Simulation summary

Compound; Space group; Functional; Result
ZnPbS₂; Pnma; r²SCAN; calculated bandgap 2.13 eV
Zn₂PCl; I-42d; r2SCAN+rVV10; cell volume per atom 21.5 Å^3/atom
Al₂MgSe₄; R-3m; r2SCAN+rVV10, with polar phonons by Feynman's polaron; electron large-polaron effective mass 0.224 m_e
La₂O₈I₂; Pc; r2SCAN+rVV10; "lowest zone-centre optical mode frequency 35 cm-1; highest zone-centre phonon wavenumber with the longitudinal-optical (LO) correction 813 cm-1; smallest eigenvalue of the total (electronic + ionic) static dielectric tensor 17.31"